Calculated properties

With r²SCAN+rVV10 shifted to the HSE06 gap, we obtain for Tl3Bi3PaSe8 [R-3m] a static refractive index n(0) of 3.38, an optical dielectric constant of 11.4, a n(589 nm) of 3.87, a double refraction at long wavelengths of 0.010, a birefringence at 589 nm of 0.049 and an E_onset (direct absorption, α = 1/μm) of 1.05 eV.

With r2SCAN, we obtain for cobalt phosphoselenide [P2₁/c, #14] a C11 of 289 GPa, a C12 of 51.4 GPa, a C13 of 55.0 GPa, a C22 of 348 GPa, a C23 of 48.7 GPa and a C33 of 310 GPa.

Calculations on Li₄CoIrO₆ [C2, #5] with r²SCAN+U yield a distance between the nearest cobalt and oxygen atoms of 1.93 Å, a distance between the nearest iridium and oxygen atoms of 1.93 Å and a distance between the nearest lithium and oxygen atoms of 2.00 Å.

With r2SCAN, we obtain for HfZrCoNi [F4̄3m, #216] a mean atoms-in-molecules (AIM) charge on Hf of 1.32 e, a mean atoms-in-molecules (AIM) charge on Zr of 1.37 e, a mean atoms-in-molecules (AIM) charge on Co of -1.31 e and a mean atoms-in-molecules (AIM) charge on Ni of -1.38 e.

With r2SCAN, we obtain for TaNbIn [I4mm, #107] a mean atoms-in-molecules (AIM) charge on Ta of 0.17 e, a mean atoms-in-molecules (AIM) charge on Nb of 0.29 e and a mean atoms-in-molecules (AIM) charge on In of -0.46 e.

With r2SCAN, we obtain for Ce₃CuS₆ [Cmc2₁, #36] a calculated smallest valence-to-conduction band separation at the same k-point of 0.17 eV.

With r2SCAN, we obtain for Sr₈Ag₂Au [C2/m, #12] a cell volume per atom of 45 A^3/atom.

Calculations on In₄As₃S [I4̄2m, #121] with r²SCAN+rVV10 yield an In 5s partial density of states at the Fermi level per eV per In atom of 0.16, an In 5p partial density of states at the Fermi level per eV per In atom of 0.13, an As 4s partial density of states at the Fermi level per eV per As atom of 0.064, an As 4p partial density of states at the Fermi level per eV per As atom of 0.12 and a S 3p partial density of states at the Fermi level per eV per S atom of 0.12.

With r2SCAN, we obtain for MgCu₂P₂ [P3̄m1, #164] an interband imaginary permittivity ε″ at 0.5 eV of 40, an interband imaginary permittivity ε″ at 0.75 eV of 29, an interband imaginary permittivity ε″ at 1 eV of 18, an interband imaginary permittivity ε″ at 1.25 eV of 13, an interband imaginary permittivity ε″ at 1.5 eV of 9.7 and an interband imaginary permittivity ε″ at 2 eV of 3.5.

With r²SCAN+rVV10 shifted to the HSE06 gap, we obtain for K₆EuI₈ [Fm3̄m, #225] an E_onset (direct absorption, α = 10/μm) of 6.99 eV, a direct optical absorption coefficient α at λ = 589 nm of 0.00 per μm and an ideal solar cell efficiency for a 0.5 μm thick absorber with direct absorption only of 0.2 %.

With r2SCAN, we obtain for V₇Au [I4/mmm, #139] a spectral width of the hyperbolic regime of 0.00 eV and an interband ε_2 averaged over 800–2500 nm of 71.

With HSE06, we obtain for TlAgIn2Cl8 [R-3] a calculated E_gap of 4.0 eV.

With r²SCAN shifted to the HSE06 gap, we obtain for CsSc₅S₈ [C2/m, #12] a n (λ = 589 nm, E at 20° to c) of 2.55, a n(589 nm) at 34° from the a axis of 2.64 and a refractive index n_b at 589 nm of 2.71.

With r²SCAN+rVV10, we obtain for K₂Cu₂PdCl₆ [C2/m, #12] an average Bader volume of K of 21.5 Å3, an average Bader volume of Cu of 13.7 Å3, an average Bader volume of Pd of 21.0 Å3 and an average Bader volume of Cl of 27.9 Å3.

With r2SCAN, we obtain for Rb₂PbSi₂O₇ [C2/c, #15] an E_form of -2.3 eV per atom.

With r2SCAN, we obtain for La2Co7 [R-3m] a slope of ln(magnetic moment) vs. ln(volume) of 0.78 and a bulk modulus under hydrostatic loading of 110 GPa.

With r2SCAN, we obtain for YMnGa2 [Cmcm] a principal EFG component V_zz at the Y site of -0.68 ×10²¹ V/m², an electric field gradient asymmetry η at the yttrium nucleus of 0.41, a principal EFG component V_zz at the Mn site of 1.71 ×10²¹ V/m², an electric field gradient asymmetry η at the manganese nucleus of 0.97, a magnitude of the Mn quadrupole coupling constant of 13.6 MHz and a position of the highest-frequency peak in the manganese NQR spectrum of 3.61 MHz.

Calculations on Sc4Ge2C [I4/mmm] with r2SCAN yield a scandium 3d occupation number per atom of 1.7, a centroid of the occupied Sc 3d PDOS (E_F = 0) of -2.49 eV, a germanium 4s occupation number per atom of 1.5, a centroid of the occupied Ge 4s PDOS (E_F = 0) of -8.49 eV, a germanium 4p occupation number per atom of 3.5 and a centroid of the occupied Ge 4p PDOS (E_F = 0) of -2.21 eV.

Calculations on RbZnInAs₂ [C2/m, #12] with r²SCAN+rVV10 yield an indium 5p occupation number per atom of 1.8, an arsenic 4s occupation number per atom of 1.7, a centroid of the occupied As 4s PDOS (E_VBM = 0) of -10.36 eV, an arsenic 4p occupation number per atom of 4.2 and a centroid of the occupied As 4p PDOS (E_VBM = 0) of -2.34 eV.

Calculations on BaIrZn₂Ge [P4/mmm, #123] with r2SCAN yield a DOS at E_F with SOC of 0.57 per eV per atom.

With r2SCAN, we obtain for Y₂MgAu₄In [P4/mmm, #123] an yttrium 4d occupation number per atom of 2.4, a centroid of the occupied Y 4d PDOS (E_F = 0) of -2.85 eV, a gold 5d occupation number per atom of 9.6, a centroid of the occupied Au 5d PDOS (E_F = 0) of -4.87 eV, an indium 5s occupation number per atom of 1.3 and a centroid of the occupied In 5s PDOS (E_F = 0) of -5.78 eV.

With r2SCAN, we obtain for Rb₂Tl₃PuO₆ [C2/m, #12] a magnetic moment per atom of 0.1 μB/atom.

Calculations on Na₃Ce₂ZrSe₆ [C2/m, #12] with r²SCAN+rVV10 yield an average Bader volume of Na of 9.6 Å3, an average Bader volume of Ce of 21.1 Å3, an average Bader volume of Zr of 15.4 Å3 and an average Bader volume of Se of 37.3 Å3.

Calculations on TiRu3P2 [Pmc21] with r2SCAN yield a modulus of rigidity of 92.3 GPa, an elastic modulus (E) of 246 GPa, a Poisson ratio of 0.33, a density of 8.54 g/cm^3, a bulk modulus under hydrostatic loading of 240 GPa and a universal anisotropy factor A_U of 0.84.